Simulation summary

Crystal & Space group & Case & Functional & Remark & Result \\
\hline
MgO (100) surface, no adsorbates & - & reaction Mg* + HCOOH(g) → Mg(HCOO)* + H* (on O) at a top Mg atom (originally bonded to 5 O), A = 1.41 nm² per surface cell & rev-vdW-DF2//r2SCAN+rVV10 & not checked against measurements & ligand-uptake reaction energy -1.38 eV \\
stepped Si(001)-(2×1) (rebonded SB steps, otherwise clean) & - & reaction H* + H* → H2(g) (recombinative desorption) at two neighbouring rebonded atoms at a step's foot (Ge-H and Ge-H), lateral cell area of 4.73 nm² & r2SCAN+rVV10 & a structure isn't fully relaxed; the steps were kept buckled, though a level form with spins is lower in some methods & TS distance between the two H atoms that become bonded 0.95 Å; R(Ge-H) in the transition-state geometry, shorter of the two bonds broken 1.91 Å; transition-state interatomic distance of the Ge–H bond broken in the reaction, larger of two values 1.91 Å; lower bound on the magnitude of the imaginary frequency at the transition state 311 cm⁻¹ \\
a Ge vacancy near the interface of pseudomorphic Si0.5Ge0.5 on Si(001) & - & 7.8 Å into the Si0.5Ge0.5 from interface 1, at a site bonded to 2 Ge + 2 Si & DFT-HSE06 & one site in one model & total spin magnetic moment (q = -2) 0.00 Bohr magnetons; shortest Si···Si separation across the vacancy, charge state -2 2.60 Å \\
IrScGe & Pnma, no. 62 & r²SCAN meta-GGA geometry, axes labelled c, a, b from longest to shortest & DFT-r2SCAN & - & ballistic conductance per unit area across the (111) plane 0.166 ×10¹⁵ S/m² \\